Simulation summary

Task: estimate the DFT-HSE06 result for the Ge$_\text{Zr}$–Mg$_\text{Zr}$ pair in m-O$_2$Zr (charge -1, spin 1/2, about C1 symmetry, nucleus: Zr with 7 O at 2.04 to 2.29 Å, 6.69 Å from the atom with the most spin) (remark: this charge is never the stable one; the isotropic part is numerically unsure by about 3 MHz; the isotropic part lacks core polarization).
Answer: ⁹¹Zr isotropic hyperfine coupling constant -1.07 MHz